Simulation summary

Compound	Symmetry	System	Functional	Remark	Result
Pd5In2Ge	Pbam	(100) surface, 11.2 Å film	r²SCAN	-	surface formation energy 1.02 J/m^2
ScHfGe4	Amm2	-	r²SCAN	-	enthalpy of formation -0.55 eV/atom
WSe<sub>3</sub>	No. 63	-	HSE	-	DOS near E<sub>F</sub> (about ±0.4 eV) 0.303 states/eV per atom
perovskite LaNiO<sub>3</sub>	No. 167	vanadium at the Ni position, V doping level: 25%	GGA-PBEsol	-	DOS near E<sub>F</sub> (about ±0.4 eV) 0.289 states/eV per atom; spin polarization near the Fermi level -20.73 %; M<sub>tot</sub> per cell 2.736 μB; maximum local spin moment 1.154 μB
K<sub>6</sub>AsBi (11-20) surface	No. 187	d<sub>slab</sub> = 11.9 Å	GGA-PBEsol	-	valence band maximum below the vacuum level 2.59 eV
Pt2AuTe3	P-3m1, trigonal	(0001) face, 15.3 Å film	optB88-vdW	doubtful: it includes the strain energy of another functional's geometry	surface formation energy 0.37 J/m^2
Al3As2Sb	Pm	neutral Sb vacancy (site 1 of 2), 48-atom cell	mTASK	-	calculated energy separation between the highest filled and lowest empty states 1.087 eV
RuNiCu	No. 156	neutral Ni-on-Cu antisite defect, calculated in a cell of 27 atoms	GGA-PBEsol	-	DOS near E<sub>F</sub> (about ±0.4 eV) 1.247 states/eV per atom
Y5CN4	R-3m	neutral Y vacancy (site 1 of 3), 30-atom cell	HSE	-	DOS near E<sub>F</sub> (about ±0.4 eV) 0.476 states/eV per atom
Ir<sub>6</sub>Al<sub>2</sub>B	-	(111)-oriented film, film thickness ~9 Å, plane indexed on the ordered lattice, Cd replacing the outermost Al atoms	GGA-PBEsol	-	work function φ 5.24 eV
Ta<sub>2</sub>W<sub>2</sub>SSe<sub>7</sub>	No. 156	neutral Se-on-Ta antisite defect (site 2 of 2), calculated in a cell of 36 atoms	r2SCAN+D3(BJ)	-	average nearest-neighbor outward relaxation at the defect site 0.155 angstrom; max. displacement of host atoms 0.193 angstrom
Ca4Ru2CoIrSn8	Cm	-	BEEF-vdW	doubtful: it includes the strain energy of another functional's geometry	energy relative to the composition-weighted average of Ca<sub>2</sub>RuIrSn<sub>4</sub> and Ca<sub>2</sub>RuCoSn<sub>4</sub> in their Amm2 forms 0.049 meV/atom
Ba<sub>2</sub>La<sub>2</sub>Si<sub>3</sub>Ge	No. 8	-	HSE	-	volume 29.3 Å³/atom
VCr7Fe	Fmm2	-	r²SCAN	-	average distance d<sub>avg</sub> from Fe to the 8 nearest atoms 2.470 angstrom
CsRbHCl (11-20) surface	No. 160	d<sub>slab</sub> = 9.1 Å	r2SCAN+D3(BJ)	-	EA 0.47 eV
MgV<sub>2</sub>O<sub>4</sub>	No. 160	neutral Mg vacancy defect (4-fold site), 28-atom supercell, referenced to the pure elements	GGA-PBEsol	-	defect formation energy 3.20 eV